Calculated properties

compound; symmetry; functional; result
Sc2Mn3Ni; C2/m; r²SCAN; magnetization M 0.0 μB/atom
LaSc2Fe; P4/mmm; r²SCAN; "3d-projected electron count per Fe site in the occupied bands 6.9; occupied Fe 3d band centre relative to E_F -1.89 eV"